DFT results

[r2SCAN meta-GGA] zirconium titanium niobium nitride (Zr2TiNbN4) (C2/m, monoclinic), (010) surface, 7.9 Å thin film: work function = 2.88 eV
[LAK] skippenite (Bi2Se2Te) (R-3m), sheet, 3 layers: ionization energy = 5.67 eV
[DFT (PBE)] intermetallic CoPd (10-10) surface (R-3m, rhombohedral), 5.3 Å thin film (remark: doubtful: it includes the strain energy of another functional's geometry): surface energy = 1.88 J/m2
[DFT-LDA] Ga2TeSe (P63mc, hexagonal), 2D sheet, N = 2 layers (remark: doubtful): ionization energy = 5.60 eV
[DFT (PBEsol)] intermetallic FeCo2Pt3 (P4/mmm, tetragonal): lattice constant a = 2.663 Å, lattice constant c = 11.06 Å, density = 16.06 g/cm³, mean distance to the nearest neighbour = 2.631 Å, shortest distance between two atoms = 2.624 Å
[BLYP] intermetallic Ni2CuZn3 (110) surface (P4/mmm, tetragonal), 7.6 Å thin film (remark: doubtful): density of states within about 0.2 eV of the Fermi level = 0.358 states/eV per atom
[rev-vdW-DF2] Si6GeSn5 (P3m1, trigonal), antimony substituting for tin (Sb_Sn) (site 5 of 5), 1-in-15 replacement: calculated gap between filled and empty levels = 0.000 eV
[r2SCAN meta-GGA] Cd3Hg2S3Se2 (11-20) surface (R3m, rhombohedral), 8.6 Å thin film: mean distance to the nearest neighbour = 2.514 Å, distance between the film's outermost nuclei = 7.085 Å, shortest distance between two atoms = 2.465 Å
[DFT (PBEsol)] InAlO2 (P63/mmc), Pt substituting for In, 1 in 8 (remark: doubtful): net spin moment of the cell = 0.250 μB, largest spin moment on one atom = 0.009 μB
[PBEsol+D3(BJ)] Hg3Bi2S2Cl8 (C2/m, monoclinic) (remark: doubtful: it includes the strain energy of another functional's geometry): formation energy = -0.86 eV/atom
[DFT (PBE)] Zr3Mo3Bi2 (R32), neutral C interstitial, 32-atom cell, from the pure elements: formation energy = 0.56 eV
[PET-OMat-S (machine-learned potential)] Ge3Si2C3 (11-20) surface (P3m1, trigonal), 6.6 Å thin film: surface energy = 0.91 J/m2
[DFT (PBE)] Sb4Te3Se3 (P1, triclinic), neutral vacant selenium site (Va_Se) (site 3 of 3), 30-atom supercell, referenced to the pure elements (remark: doubtful: it includes the strain energy of another functional's geometry): formation energy = 1.49 eV
[revPBE+D3(BJ)] In2Al2AsPSb2 (Pm, monoclinic) (remark: doubtful: the gap is so narrow that the bands may be crossed or inverted): calculated band gap = 0.13 eV
[PBE+D3(BJ)] Na4SSe (101) surface (P4/mmm, tetragonal), 11.5 Å thin film: calculated band gap = 2.26 eV
[PET-OMat-S (machine-learned potential)] Mg3CuCl8 (P2/m), sheet, 1 layer (remark: doubtful: it includes the strain energy of another functional's geometry): formation energy = -1.68 eV/atom
[DFT (PBE)] indium gallium aluminum phosphide (In2GaAlP4) (Pmm2, orthorhombic), neutral indium-on-gallium antisite (In_Ga), 32-atom supercell, referenced to the pure elements: formation energy = 0.33 eV
[SevenNet-l3i5+D3(BJ) (machine-learned potential)] PbCaZrTiO6 (I-4, tetragonal): formation energy = -2.82 eV/atom
[DFT (PBEsol)] intermetallic Mn2ZnAl (110) surface (P4/mmm, tetragonal), 3.8 Å thin film: surface energy = 2.02 J/m2
[DFT (PBEsol)] PdSeS (Pca21, orthorhombic): lattice constant a = 5.626 Å, lattice constant b = 7.373 Å, lattice constant c = 5.716 Å, density = 6.091 g/cm³, mean distance to the nearest neighbour = 2.278 Å, shortest distance between two atoms = 2.252 Å
[revTPSS] Sc2TiSiO7 (Cm, monoclinic) (remark: doubtful): hole mass (harmonic mean over directions) = 4.520 m_e
[DFT (PBE)] nickel ruthenium silicide (NiRu3Si8) (Pm-3m, cubic): density = 5.511 g/cm³, mean distance to the nearest neighbour = 2.361 Å, lattice constant a = 5.612 Å, mean distance from Ni to its 8 nearest neighbours = 2.325 Å, mean distance from Ru to its 8 nearest neighbours = 2.467 Å
[HSE06 hybrid DFT] magnesium dichloride, 2D sheet: electron affinity = 1.69 eV
[DFT (PBE)] rhombohedral Bi (R-3m), (11-20) surface, 9.2 Å film: work function = 4.01 eV; vs measured: Bi (rhombohedral, R-3m): work function 4.2 eV
[HSE06@PBE] GaAl2As3 (Imm2), (100) surface, 10.2 Å film: electron affinity = 4.10 eV
[DFT (PBE)] intermetallic CoAg (11-20) surface (P-6m2, hexagonal), 4.1 Å thin film: density of states within about 0.2 eV of the Fermi level = 0.983 states/eV per atom, spin polarisation near the Fermi level = -62.45 %, largest spin moment on one atom = 1.926 μB
[DFT (PBEsol)] wolframite-type scandium tantalate: lattice constant a = 4.804 Å, lattice constant b = 5.679 Å, lattice constant c = 5.104 Å, density = 6.917 g/cm³, mean distance to the nearest neighbour = 1.955 Å, β of the conventional cell = 91.44 °
[vdW-DF2] β1-NiZn (110) surface, 7.7 Å thin film: density of states within about 0.2 eV of the Fermi level = 0.459 states/eV per atom
[DFT (PBEsol)] iron nickel silicide (FeNiSi4) (R-3m, rhombohedral), (11-20) surface, 7.6 Å thin film (remark: doubtful: it includes the strain energy of another functional's geometry): surface energy = 1.82 J/m2
[r2SCAN meta-GGA] α-cristobalite-like carbon dioxide (001) surface, 4.2 Å thin film: electron affinity = 3.47 eV
[SevenNet-0 (machine-learned potential)] RuO2 (P42/mnm), neutral O vacancy, 24-atom cell, O-rich: formation energy = 3.17 eV
[WC] rock-salt ScC (Fm-3m): density of states within about 0.4 eV of the Fermi level = 0.705 states/eV per atom